First-principles data

Task: estimate the r2SCAN+rVV10 result for trigonal Ra2H2S [#164].
Answer: minimum Ra–H interatomic distance 2.80 Å and minimum Ra–S interatomic distance 3.28 Å